Simulation summary

Crystal & Symmetry & Functional & Lowest photon energy with direct absorption coefficient α$_{dir}$ ≥ 1 μm⁻¹ [eV] & Theoretical absorption threshold measured from the band-gap energy [eV] & Lowest photon energy with direct absorption coefficient α$_{dir}$ ≥ 10 μm⁻¹ [eV] & Absorption coefficient at 589 nm from direct transitions [per μm] & η$_{max}$ of an ideal 0.5 μm thick solar cell (direct transitions only) [%] \\
\hline
C12H14N2O10U & P-1 & r2SCAN+rVV10 shifted to the HSE06 gap & 3.80 & 0.02 & 4.44 & 0.00 & 0.2 \\
NaPbYCl$_{6}$ & P$\bar{3}$1c & r2SCAN shifted to the HSE06 gap + spin-orbit coupling & 4.28 & 0.08 & 4.52 & 0.00 & 0.0 \\